Simulation summary

Task: estimate the HSE06 on r²SCAN geometries result for an In atom (neighbours O at 2.09, 2.12, 2.13, 2.15 and 2.18 Å; nearest metal Zn at 3.03 Å; 6.41 Å from the defect) at an O vacancy holding one H (charge 0; as H on metal; the missing O was bonded to 1 In and 2 Zn; nearest metals Zn at 1.8 Å, Zn at 2.0 Å, In at 2.1 Å, In at 3.2 Å and Zn at 3.3 Å) in amorphous In-Zn-O with In:Zn = 1:2 (remark: not checked against measurements; a learned potential made the glass; it may ionize in a larger cell; this method's Ga and In couplings were 30 to 70% too small in two measured radicals; the isotropic part lacks core polarization; this form is never the stable one in HSE06).
Answer: isotropic hyperfine constant A_iso of ¹¹⁵In 131 MHz, principal ¹¹⁵In hyperfine coupling constant of least magnitude 128 MHz, ¹¹⁵In A-tensor principal value (middle by absolute value) 129 MHz and largest-magnitude principal value of the ¹¹⁵In hyperfine tensor 136 MHz

Task: estimate the LAK on r²SCAN geometries result for an In atom (neighbours O at 2.14, 2.14, 2.17, 2.18 and 2.23 Å; nearest metal Zn at 2.88 Å; 4.31 Å from the defect) at an O vacancy holding one H (charge 0; as H on metal; the missing O was bonded to 2 In, 1 Ga and 1 Zn; nearest metals In at 1.7 Å, Zn at 1.9 Å, Ga at 2.5 Å, In at 2.7 Å and Zn at 3.9 Å) in In-Ga-Zn oxide (amorphous, 1:2:1 metal atomic ratio) (remark: not checked against measurements; a learned potential made the glass; the isotropic part lacks core polarization; this form is never the stable one in HSE06).
Answer: isotropic hyperfine constant A_iso of ¹¹⁵In 72.6 MHz, principal ¹¹⁵In hyperfine coupling constant of least magnitude 72.1 MHz, ¹¹⁵In A-tensor principal value (middle by absolute value) 72.4 MHz and largest-magnitude principal value of the ¹¹⁵In hyperfine tensor 73.2 MHz

Task: estimate the LAK on r²SCAN geometries result for an In atom (neighbours O at 2.08, 2.09, 2.21, 2.27, 2.27 and 2.41 Å; nearest metal Ga at 3.09 Å; 4.67 Å from the defect) at an O vacancy (charge +1; the missing O was bonded to 1 In and 2 Ga; nearest metals In at 2.1 Å, Ga at 2.3 Å, Ga at 2.4 Å, In at 3.1 Å and Ga at 3.5 Å) in amorphous In-Ga-O with In:Ga = 1:2 (remark: not checked against measurements; a learned potential made the glass; the isotropic part lacks core polarization; this form is never the stable one in HSE06).
Answer: isotropic hyperfine constant A_iso of ¹¹⁵In 68.7 MHz, principal ¹¹⁵In hyperfine coupling constant of least magnitude 67.4 MHz, ¹¹⁵In A-tensor principal value (middle by absolute value) 68.1 MHz and largest-magnitude principal value of the ¹¹⁵In hyperfine tensor 70.8 MHz

Task: estimate the LAK on r²SCAN geometries result for an In atom (neighbours O at 2.10, 2.10, 2.16 and 2.60 Å; nearest metal Zn at 2.91 Å; 2.24 Å from the defect) with the most spin in its sphere at an O vacancy (charge +1; the missing O was bonded to 1 In and 2 Zn; nearest metals Zn at 1.7 Å, In at 2.2 Å, Zn at 2.3 Å, Zn at 3.7 Å and In at 4.0 Å) in InGaZnO₄ (amorphous, low density, 5.24 g/cm³) (remark: not checked against measurements; a learned potential made the glass; the isotropic part lacks core polarization; this form is never the stable one in HSE06).
Answer: isotropic hyperfine constant A_iso of ¹¹⁵In 2903 MHz, principal ¹¹⁵In hyperfine coupling constant of least magnitude 2814 MHz, ¹¹⁵In A-tensor principal value (middle by absolute value) 2816 MHz and largest-magnitude principal value of the ¹¹⁵In hyperfine tensor 3080 MHz

Q: What does HSE06 on r²SCAN geometries give for an In atom (neighbours O at 2.11, 2.12, 2.13 and 2.15 Å; nearest metal In at 3.32 Å; 2.16 Å from the defect) with the most spin in its sphere at an O vacancy (charge +1; the missing O was bonded to 4 In; nearest metals In at 2.2 Å, In at 2.3 Å, In at 2.4 Å and In at 2.7 Å) in In-Ga-Zn oxide (amorphous, 10:1:1 metal atomic ratio) (remark: not checked against measurements; a learned potential made the glass; it may ionize in a larger cell; this method's Ga and In couplings were 30 to 70% too small in two measured radicals; the isotropic part lacks core polarization; this form is never the stable one in HSE06)?
A: The isotropic hyperfine constant A_iso of ¹¹⁵In is 2160 MHz, the principal ¹¹⁵In hyperfine coupling constant of least magnitude is 2107 MHz, the ¹¹⁵In A-tensor principal value (middle by absolute value) is 2110 MHz and the largest-magnitude principal value of the ¹¹⁵In hyperfine tensor is 2263 MHz.

Task: estimate the LAK on r²SCAN geometries result for an In atom (neighbours O at 2.08, 2.09, 2.16 and 2.22 Å; nearest metal Ga at 2.95 Å; 2.04 Å from the defect) with the most spin in its sphere at an O vacancy (charge +1; the missing O was bonded to 3 In; nearest metals In at 2.0 Å, In at 2.1 Å, In at 2.5 Å, Zn at 3.4 Å and Ga at 3.5 Å) in amorphous In-Ga-Zn oxide (In:Ga:Zn = 2:3:1) (remark: not checked against measurements; a learned potential made the glass; the isotropic part lacks core polarization; this form is never the stable one in HSE06).
Answer: isotropic hyperfine constant A_iso of ¹¹⁵In 2592 MHz, principal ¹¹⁵In hyperfine coupling constant of least magnitude 2523 MHz, ¹¹⁵In A-tensor principal value (middle by absolute value) 2525 MHz and largest-magnitude principal value of the ¹¹⁵In hyperfine tensor 2729 MHz

Q: What does r2SCAN give for an In atom (neighbours O at 2.02, 2.06, 2.08, 2.12 and 2.65 Å; nearest metal Zn at 2.88 Å; 4.08 Å from the defect) at an O vacancy (charge +1; the missing O was bonded to 3 In and 1 Zn; nearest metals Zn at 1.9 Å, In at 2.1 Å, In at 2.6 Å, In at 2.6 Å and In at 3.2 Å) in In-Ga-Zn oxide (amorphous, 2:1:3 metal atomic ratio) (remark: not checked against measurements; a learned potential made the glass; it may ionize in a larger cell; this method's Ga and In couplings were 30 to 70% too small in two measured radicals; the isotropic part lacks core polarization; this form is never the stable one in HSE06)?
A: The isotropic hyperfine constant A_iso of ¹¹⁵In is 44.4 MHz, the principal ¹¹⁵In hyperfine coupling constant of least magnitude is 43.1 MHz, the ¹¹⁵In A-tensor principal value (middle by absolute value) is 43.4 MHz and the largest-magnitude principal value of the ¹¹⁵In hyperfine tensor is 46.7 MHz.

Task: estimate the LAK on r²SCAN geometries result for an In atom (neighbours O at 2.13, 2.16, 2.17 and 2.37 Å; nearest metal Ga at 3.19 Å; 2.07 Å from the defect) with the most spin in its sphere at an O vacancy (charge +1; the missing O was bonded to 1 In and 2 Ga; nearest metals In at 2.1 Å, Ga at 2.1 Å, Ga at 2.8 Å, Ga at 3.2 Å and Ga at 3.3 Å) in In-Ga-Zn oxide (amorphous, 1:3:2 metal atomic ratio) (remark: not checked against measurements; a learned potential made the glass; it may ionize in a larger cell; the isotropic part lacks core polarization; this form is never the stable one in HSE06).
Answer: isotropic hyperfine constant A_iso of ¹¹⁵In 4731 MHz, principal ¹¹⁵In hyperfine coupling constant of least magnitude 4675 MHz, ¹¹⁵In A-tensor principal value (middle by absolute value) 4682 MHz and largest-magnitude principal value of the ¹¹⁵In hyperfine tensor 4837 MHz

Q: What does LAK on r²SCAN geometries give for an In atom (neighbours O at 2.07, 2.13, 2.14, 2.31, 2.40 and 2.44 Å; nearest metal In at 3.11 Å; 4.79 Å from the defect) at an O vacancy (charge +1; the missing O was bonded to 3 In; nearest metals In at 2.0 Å, In at 2.0 Å, In at 2.4 Å, Ga at 3.2 Å and In at 3.5 Å) in amorphous In-Ga-O with In:Ga = 1:1 (remark: not checked against measurements; a learned potential made the glass; the isotropic part lacks core polarization; this form is never the stable one in HSE06)?
A: The isotropic hyperfine constant A_iso of ¹¹⁵In is 101 MHz, the principal ¹¹⁵In hyperfine coupling constant of least magnitude is 96.0 MHz, the ¹¹⁵In A-tensor principal value (middle by absolute value) is 97.0 MHz and the largest-magnitude principal value of the ¹¹⁵In hyperfine tensor is 110 MHz.

Task: estimate the LAK on r²SCAN geometries result for an In atom (neighbours O at 2.08, 2.12, 2.15 and 2.28 Å; nearest metal Ga at 3.06 Å; 1.82 Å from the defect) with the most spin in its sphere at an O vacancy (charge +1; the missing O was bonded to 3 In; nearest metals In at 1.8 Å, In at 2.1 Å, In at 2.3 Å, In at 3.1 Å and Ga at 3.3 Å) in In-Ga-Zn oxide (amorphous, 2:1:1 metal atomic ratio) (remark: not checked against measurements; a learned potential made the glass; it may ionize in a larger cell; the isotropic part lacks core polarization; this form is never the stable one in HSE06).
Answer: isotropic hyperfine constant A_iso of ¹¹⁵In 3250 MHz, principal ¹¹⁵In hyperfine coupling constant of least magnitude 3177 MHz, ¹¹⁵In A-tensor principal value (middle by absolute value) 3179 MHz and largest-magnitude principal value of the ¹¹⁵In hyperfine tensor 3394 MHz

Q: What does HSE06 on r²SCAN geometries give for an In atom (neighbours O at 2.07, 2.09, 2.14, 2.14 and 2.23 Å; nearest metal Ga at 3.11 Å; 4.77 Å from the defect) at an O vacancy (charge +1; the missing O was bonded to 1 In, 1 Ga and 2 Zn; nearest metals Ga at 1.9 Å, Zn at 2.2 Å, Zn at 2.2 Å, In at 2.4 Å and In at 3.5 Å) in amorphous In-Ga-Zn oxide (In:Ga:Zn = 3:2:1) (remark: not checked against measurements; a learned potential made the glass; it may ionize in a larger cell; this method's Ga and In couplings were 30 to 70% too small in two measured radicals; the isotropic part lacks core polarization; this form is never the stable one in HSE06)?
A: The isotropic hyperfine constant A_iso of ¹¹⁵In is 87.0 MHz, the principal ¹¹⁵In hyperfine coupling constant of least magnitude is 83.0 MHz, the ¹¹⁵In A-tensor principal value (middle by absolute value) is 84.0 MHz and the largest-magnitude principal value of the ¹¹⁵In hyperfine tensor is 96.0 MHz.

Q: What does LAK on r²SCAN geometries give for an In atom (neighbours O at 2.13, 2.17, 2.17, 2.18, 2.21 and 2.31 Å; nearest metal Zn at 3.01 Å; 3.83 Å from the defect) at interstitial H (charge 0; as H on metal; nearest metals Zn at 1.7 Å, Zn at 2.0 Å, Ga at 2.6 Å, Ga at 3.3 Å and In at 3.3 Å) in In-Ga-Zn oxide (amorphous, 1:1:2 metal atomic ratio) (remark: a learned potential made the glass; the structure isn't a minimum in HSE06; the isotropic part lacks core polarization; this form is never the stable one in HSE06)?
A: The isotropic hyperfine constant A_iso of ¹¹⁵In is -94.4 MHz, the principal ¹¹⁵In hyperfine coupling constant of least magnitude is -93.7 MHz, the ¹¹⁵In A-tensor principal value (middle by absolute value) is -94.0 MHz and the largest-magnitude principal value of the ¹¹⁵In hyperfine tensor is -95.6 MHz.